First-principles data

DFT (r2SCAN) gives RuIr [No. 59] a volume-normalised absorption cross-section of a small spherical particle in water over 400–700 nm of 6.1 μm²/μm³ and a volume-normalised absorption cross-section of a small spherical particle in water over 700–1350 nm of 3.0 μm²/μm³.
DFT (r2SCAN) predicts that Mg3Rh2Sn2 [R-3m] has a volume-normalised absorption cross-section of a small spherical particle in water over 400–700 nm of 21 μm²/μm³ and a volume-normalised absorption cross-section of a small spherical particle in water over 700–1350 nm of 5.4 μm²/μm³.
r2SCAN+rVV10 gives Y₄SnTe₂Se [No. 10] a volume-normalised absorption cross-section of a small spherical particle in water over 400–700 nm of 17 μm²/μm³ and a volume-normalised absorption cross-section of a small spherical particle in water over 700–1350 nm of 14 μm²/μm³.
DFT (r2SCAN) gives MgCoSi₂ [No. 63] a volume-normalised absorption cross-section of a small spherical particle in water over 400–700 nm of 9.9 μm²/μm³ and a volume-normalised absorption cross-section of a small spherical particle in water over 700–1350 nm of 6.1 μm²/μm³.
DFT (r2SCAN) predicts that ZrCuIn [No. 189] has a volume-normalised absorption cross-section of a small spherical particle in water over 400–700 nm of 15 μm²/μm³ and a volume-normalised absorption cross-section of a small spherical particle in water over 700–1350 nm of 4.6 μm²/μm³.
DFT (r2SCAN) gives LaRhGeN [P4/nmm] a volume-normalised absorption cross-section of a small spherical particle in water over 400–700 nm of 12 μm²/μm³ and a volume-normalised absorption cross-section of a small spherical particle in water over 700–1350 nm of 9.9 μm²/μm³.
DFT (r2SCAN) predicts that Zr3Ir2PdIn2Al [Amm2] has a volume-normalised absorption cross-section of a small spherical particle in water over 400–700 nm of 12 μm²/μm³ and a volume-normalised absorption cross-section of a small spherical particle in water over 700–1350 nm of 4.1 μm²/μm³.
DFT (r2SCAN) gives Ti₅Sn₃S [No. 193] a volume-normalised absorption cross-section of a small spherical particle in water over 400–700 nm of 14 μm²/μm³ and a volume-normalised absorption cross-section of a small spherical particle in water over 700–1350 nm of 5.5 μm²/μm³.